First-principles data

We ran r²SCAN on LiY2AgS4 [P2/m] and found that its NN Y–S separation is 2.72 Å, its NN Li–S separation is 2.77 Å and its NN Ag–S separation is 2.79 Å.

We ran r²SCAN shifted to the HSE06 gap + spin-orbit coupling on Bi(SO4)F [Pnma] and found that its energy at which direct absorption first reaches 1 per micrometre is 4.39 eV, its theoretical absorption onset energy minus bandgap is 0.01 eV, its energy at which direct absorption first reaches 10 per micrometre is 4.58 eV, its optical absorption coefficient for vertical transitions at a wavelength of 589 nm is 0.00 per μm and its ideal solar conversion efficiency of a 0.5 micron thick PV cell without phonon-assisted absorption is 0.0 %.

We ran r²SCAN on Sr3Mg2Au4Ga2 [P-3m1] and found that its C_abs/V of a small sphere in water (400–700 nm) is 32 μm²/μm³ and its C_abs/V of a small sphere in water (700–1350 nm) is 5.9 μm²/μm³.

When C14H17ClN2 [P-1] is calculated with r²SCAN+rVV10 shifted to the HSE06 gap, the n∞ is 1.75, the optical permittivity ε_opt is 3.08, the refractive index at 589 nm is 1.79, the birefringence in the long-wavelength limit is 0.145, the birefringence at a wavelength of 589 nm is 0.162 and the Abbe no. is 29.

We ran r²SCAN on Sc4NiPd2Zn [R-3m] and found that its Zn 3d orbital occupancy per atom is 9.9 and its occupied Zn 3d band centre relative to EF is -7.39 eV.

When ScRh6Sn4 [P-6m2] is calculated with r²SCAN, the Sn 5p orbital occupancy per atom is 2.6 and the occupied Sn 5p band centre relative to EF is -3.60 eV.

We ran r²SCAN on Mo4Co3 [P6/mmm] and found that its distance between nearest molybdenum atoms is 2.36 Å and its distance between nearest cobalt atoms is 2.37 Å.

We ran r²SCAN on U3Ni3Sb4 [I-43d] and found that its main component Vzz of the EFG tensor at Ni is -1.18 ×10²¹ V/m², its Ni quadrupolar asymmetry parameter ηQ is 0.25, its magnitude of the Ni quadrupole coupling constant is 4.62 MHz, its highest NQR transition frequency for Ni is 2.33 MHz, its main component Vzz of the EFG tensor at Sb is -13.6 ×10²¹ V/m² and its Sb quadrupolar asymmetry parameter ηQ is 0.12.